PET-MAD-S 1.6 (machine-learned potential) predicts that cadmium incorporated on the copper sublattice (next to 4 Cu, 2 Fe and 8 Hf) in Cu3FeHf4 [Pmmm] (1 out of 12) has a substitutional energy of 1.06 eV.